Calculated properties

crystal, system, functional, remark, "b(⁹¹Zr) (axial hf coupling, A∥ = a + 2b) [MHz]"
monoclinic zirconium(IV) oxide, "Nb-on-Zr substitution complexed with a vacancy on the O sublattice (Nb_Zr–V_O), charge +2, spin 1/2, on the O site with 3 Zr at a mean 2.09 Å, about C1 symmetry, nucleus: Zr with 6 O at 2.04 to 2.24 Å, 3.57 Å from the atom with the most spin", DFT-HSE06, hardly checked against measurements for such a metal; the isotropic part lacks core polarization, -2.26